According to r²SCAN, the strontium gallium ruthenium oxide Sr2GaRuO6 (space group C2/m) has an average ruthenium spin moment with its induced spin polarisation included of 2.89 μ_B. At the r²SCAN level, K2Nd(NO3)5·2H2O (space group Fdd2) shows an elastic modulus c11 of 39.6 GPa, an elastic modulus c12 of 17.7 GPa, an elastic modulus c13 of 12.2 GPa, an elastic modulus c22 of 39.4 GPa, an elastic modulus c23 of 16.9 GPa and an elastic modulus c33 of 35.6 GPa. According to r²SCAN shifted to the HSE06 gap, the barium tin oxide BaSnO3 (space group C2/c) has a refractive index at 589 nm for light polarized along a of 1.89, a RI at 589 nm (along b) of 1.92 and an index of refraction at 589 nm for light polarized perpendicular to the ab-plane of 1.93. As measured, BaSnO3 (Pm-3m) has a refractive index of 2.07 (single crystal, at 800 nm, melt-grown, ellipsometry). According to HSE06, the calcium lanthanum silver selenide Ca2LaAgSe4 (space group P2/m) has a calculated band gap of 1.76 eV. According to r²SCAN, Sc6ZnP2S3 (space group C2/m) has a reflectivity (450 nm) of 31 %, a reflectivity (550 nm) of 34 %, a reflectivity (633 nm) of 43 % and a reflectivity (650 nm) of 44 %. At the HSE06 level, Sc3PuS6 (space group P21/m) shows a calculated minimum vertical gap between the valence and conduction bands of 1.47 eV. According to r²SCAN, Ba2Zn4InGa3 (space group P-4m2) has an unscreened Drude plasma frequency ħω_p of 5.28 eV, a lowest of the three principal unscreened plasma energies of 4.62 eV, an energy of the lowest plasmon mode of 11.10 eV, a negative of the ratio of the real to the imaginary part of the permittivity at 633 nm of 0.02, a solar absorptance αs (opaque) of 39 % and a luminous transmittance T_lum for a 10 nm thin film of 26 %. At the r²SCAN level, the calcium cobalt phosphide Ca2Co6P5 (space group I4/mmm) shows a Ca 3d contribution to N(EF) in states per eV per Ca atom of 0.24, a Co 3d contribution to N(EF) in states per eV per Co atom of 0.63 and a P 3p contribution to N(EF) in states per eV per P atom of 0.19. According to r²SCAN, the Sr-Mg-Ag compound SrMg7Ag5 (space group Imm2) has a ΔEf of -0.16 eV/atom. According to r²SCAN, the Zr-Pd-Pt compound Zr2Pd3Pt4 (space group C2/m) has an absorption cross section per unit volume of a small sphere in water from 400 to 700 nm of 11 μm²/μm³ and an absorption cross section per unit volume of a small sphere in water from 700 to 1350 nm of 3.8 μm²/μm³. According to r²SCAN, the manganese rhodium indium boride Mn2Rh5InB2 (space group P4/mbm) has a maximum sphere-projected spin moment of 4.20 μ_B and an altermagnetic stabilisation energy, min E_other − min EAM of -32 meV per magnetic atom. At the r²SCAN level, the Hf-Mo-Be compound HfMo2Be9 (space group R-3m) shows an EFG Vzz (Hf) of -14.7 ×10²¹ V/m², a (Vxx − Vyy)/Vzz at the Hf site of 0.00, a magnitude of CQ(Hf) of 1196 MHz, a position of the highest-frequency peak in the hafnium NQR spectrum of 256 MHz, an EFG Vzz (Mo) of 4.09 ×10²¹ V/m² and a (Vxx − Vyy)/Vzz at the Mo site of 0.00.